| compound | case | functional | remark | result |
|---|---|---|---|---|
| amorphous Si44O66 cell representing SiOₓ at x = 1.5 | one Ar atom, at one cell's bottleneck, in a ring of 7 Si and 5 O atoms, centred 1.96 Å from the nearest atom of the undisturbed glass, closest contact Ar to O 2.54 Å | r2SCAN+rVV10 | the glass is a bond-switching model | hop distance over the barrier 5.1 Å; maximum net displacement of a glass atom in the jump over the barrier 0.2 Å; diffusion barrier of that individual hop from its less stable site, with coarser settings 1.67 eV; energy barrier for that single jump from its lower-energy side at coarser settings 1.67 eV |
| vacuum-separated HfO2 (010) slab containing 6 cation planes and constructed from the nonpolar orthorhombic structure (space group Pbcn) | indices for (a, b, c) = (4.9, 5.7, 5.2) Å, 2 H2O(ads) per 25 Å² on each side | one-shot HSE06 on r2SCAN+rVV10 orbitals and geometries | not checked against measurements | E(parent bulk) − E(monoclinic P21/c bulk) 65.4 meV per cation |